According to RPBE on r2SCAN geometries, Ir dissolved in Al3Ru2 (I4/mmm, #139) (chemical-potential range limited by precipitation of the pure elements or by vacancies forming spontaneously, without other compounds as competing phases) (remark: the same calculation in r2SCAN missed its lab check) has an equilibrium activation energy for diffusion by the Ru vacancy mechanism, relative to its most stable site (Ru-rich limit) of 5.48 eV and an Al-rich equilibrium activation enthalpy of diffusion via V_Ru, with its most stable site as the zero of energy of 3.80 eV.

According to r2SCAN meta-GGA, dissolved Cr in RuSi (Pm-3m) (rich limits set by the pure elements or spontaneous vacancies, ignoring other compounds) (remark: this method missed its lab check; may not be converged with the cell's size; this route is in doubt) has an equilibrium activation energy for diffusion by the Ru vacancy mechanism, relative to its most stable site (Ru-rich limit) of 4.84 eV and a Si-rich equilibrium activation enthalpy of diffusion via V_Ru, with its most stable site as the zero of energy of 4.57 eV.

At the RPBE on r2SCAN geometries level, Ga dissolved in ruthenium monoaluminide (RuAl) (Pm-3m, #221) (chemical-potential range limited by precipitation of the pure elements or by vacancies forming spontaneously, without other compounds as competing phases) (remark: the same calculation in r2SCAN missed its lab check; this route is in doubt) shows an equilibrium activation energy for diffusion by the Ru vacancy mechanism, relative to its most stable site (Ru-rich limit) of 4.66 eV, a Ru-rich equilibrium activation enthalpy of diffusion via V_Al, with its most stable site as the zero of energy of 5.08 eV, an Al-rich equilibrium activation enthalpy of diffusion via V_Ru, with its most stable site as the zero of energy of 2.36 eV and an equilibrium activation energy for diffusion by the Al vacancy mechanism, relative to its most stable site (Al-rich limit) of 7.86 eV.